1T-SSeSn (-2.4% biaxial strain in the (0001) plane) was studied in SevenNet-0+D3(BJ) (machine-learned potential), where its average volume per atom equals 22.8 Å³ per atom.
Within PBE, BCT-zinc oxide is found to have a theoretical band gap E_g of 0.74 eV. As measured, ZnO (phase not stated) has a band gap of 3.35 eV (bulk, listed as optical band gap).
rhombohedral ordered Sn0.4375Si0.5625 in #160 (-4.5% biaxial strain in the (0001) plane) was studied in LDA, where its average volume per atom equals 23.4 Å³ per atom.
tetragonal AlGeZn in #99 was studied in PET-MAD-S 1.6 (machine-learned potential), where its wavenumber of the lowest-lying optical phonon at the Brillouin zone centre (negative if imaginary) equals 32.26 cm^-1.
Within r2SCAN, orthorhombic FeSb2 (iron diantimonide) in #58 is found to have a net magnetic moment μ of 0.38 μ_B/atom.
A sheet of AsSbSTe2 was studied in HSE06 (remark: doubtful), where its conduction band minimum below the vacuum level equals 4.65 eV.
Within rigid-ion Morse (force field), rutile tin dioxide in #136 (-1% uniaxial strain along [001]) (remark: without LO-TO splitting) is found to have a highest phonon wavenumber at q = 0 (without LO–TO splitting) of 860 cm^-1. Experiment gives unstrained SnO2 (rutile, P42/mnm) a highest zone-centre phonon of 777 cm⁻¹ (single crystal, B2g mode).
Within PBEsol, orthorhombic B2CoFe2Ni in #28 is found to have an average volume per atom of 8.5 Å³ per atom.